Simulation summary

1. wurtzite CoO(0001) with 5.7 bridging OH per nm² (a model of cobalt's native oxide), reaction Ru(EtCp)2 → C14H17Ru* + H* (by C-H scission, and then H2O leaves to the gas; Ru(EtCp)2 = bis(ethylcyclopentadienyl)ruthenium) at a full inhibitor layer of acetylacetone (enol) (bound by Hacac + OH* → C5H7O2* + H2O; 2.8 per nm²), 1.40 nm² cell: r2SCAN+rVV10 (remark: not checked against measurements; other bonds change too) reaction energy (from the separated reactants to the adsorbed products) 1.46 eV, reaction energy (from the separated reactants to the separated products) 2.39 eV
2. surface reaction Me-amd(ads) + NH3(ads) → HMe-amd(ads) + NH2(ads) on Ni(111), HMe-amd: N,N'-dimethylacetamidine, Me-amd: N,N'-dimethylacetamidinate: RPBE//rev-vdW-DF2 (remark: not checked against measurements) reaction energy (each species adsorbed separately) 0.68 eV
3. surface reaction RuH(ads) → Ru(ads) + H(ads) on Ru(0001): optB88-vdW//rev-vdW-DF2 (remark: this method puts whole depositions too far uphill) reaction energy (each species adsorbed separately) -0.22 eV
4. cleavage of fluorine from surface-bound SiF3, with SiF2 and F both staying adsorbed, on tetragonal MoSi2(112) terminated by silicon: rev-vdW-DF2 (remark: not checked against measurements) reaction energy (each species adsorbed separately) 0.02 eV
5. amorphous TiO2 with 4.1×10¹⁴ OH/cm², reaction O-H* + TiCl4 → O-TiCl3* + HCl at a full inhibitor layer of bis(dimethylamino)dimethylsilane (bound by SiMe2(NMe2)2 + H* → SiC4H12N* + C2H7N; 2.0 per nm²), 1.46 nm² surface unit cell: r2SCAN+rVV10 (remark: not checked against measurements; one patch of a glass that a learned potential made) reaction energy (from the separated reactants to the separated products) 0.53 eV
6. Si(110), with one H on each top Si atom, etch step (*Si)(*SiH)2SiCl + Cl(g) → (*SiH)2SiCl2 + *Si• (Cl• breaking the Si-Si back bond), 1.25 nm² cell: RPBE//r2SCAN+rVV10 (remark: not checked against measurements; without the halogen atom's spin-orbit coupling) reaction energy (from the separated reactants to the product) -1.37 eV
7. the reaction P2* → 2 P* on Ir(211): RPBE//rev-vdW-DF2 (remark: not checked against measurements; a pose with a barely broken bond is lower) reaction energy (each species adsorbed separately) -1.46 eV
8. amorphous phase of Al2O3, reaction Al-O + HCl → Al-Cl + H-O of one molecule with one Al-O bond, 3-bond average, typical sites: PBE0-D3(BJ) on r2SCAN+rVV10 geometries (remark: the same calculation in r2SCAN+rVV10 missed its lab check on reaction energies; a learned potential made the glass; the search is unsure in glasses with a metal; many such bonds gave no path; at some sites the attacked bond doesn't fully break) reaction energy (from the free gas and the empty glass, negative if favourable) 2.37 eV
9. amorphous HfO2, reaction Hf-O + CH3OH → Hf-OCH3 + H-O of one molecule with one Hf-O bond, mean over 3 typical bonds: rev-vdW-DF2 on r2SCAN+rVV10 geometries (remark: the same calculation in r2SCAN+rVV10 missed its lab check on reaction energies; a learned potential made the glass; the search is unsure in glasses with a metal; many such bonds gave no path; at some sites the attacked bond doesn't fully break) reaction energy (from the free gas and the empty glass, negative if favourable) 3.44 eV
10. SiH3OH* dissociation to SiH3* + OH* on Mo5Si3(110)-Si: RPBE//rev-vdW-DF2 (remark: not checked against measurements) reaction energy (each species adsorbed separately) -0.21 eV
11. the reaction Ti(N(CH3)2)* → Ti(CH3NCH2)* + H* on Si-terminated TiSi(210) (axes b < c < a): rev-vdW-DF2 (remark: this method puts whole depositions too far uphill) reaction energy (each species adsorbed separately) 0.21 eV
12. the reaction O2* → 2 O* on N/Ti-terminated TiN(100): RPBE//rev-vdW-DF2 (remark: not checked against measurements) reaction energy (each species adsorbed separately) -3.46 eV
13. the reaction cyclo[CH2CH2CH2CH2CH]* → cyclo[CH2CH2CH2CHCH]* + H* on N-terminated ε-TaN(10-11): r2SCAN+rVV10//rev-vdW-DF2 (remark: not checked against measurements) reaction energy (each species adsorbed separately) -0.84 eV
14. the reaction MoOCl3* + H* → MoOCl2* + HCl* on Mo(110): RPBE//rev-vdW-DF2 (remark: this method puts whole depositions too far uphill) reaction energy (each species adsorbed separately) 1.71 eV
15. amorphous SiO2 with 4.1×10¹⁴ OH/cm², reaction O-H* + Ru(tmm)(CO)3 → O-Ru(CO)3(tmm·H)* (Ru(tmm)(CO)3 = tricarbonyl(trimethylenemethane)ruthenium) at a full inhibitor layer of butyltrihydroxysilane (bound by Si(nBu)(OH)3 + H* → SiC4H11O2* + H2O; 2.8 per nm²), 1.45 nm² surface unit cell: optB88-vdW//r2SCAN+rVV10 (remark: not checked against measurements; one patch of a glass that a learned potential made; the slab has a lower form) reaction energy (from the separated reactants to the adsorbed products) -0.44 eV
16. step RuH2* + H* → RuH* + H2* on the Ru/Si-terminated (110) facet of RuSi in the CsCl structure: optB88-vdW//rev-vdW-DF2 (remark: this method puts whole depositions too far uphill) reaction energy (each species adsorbed separately) 0.51 eV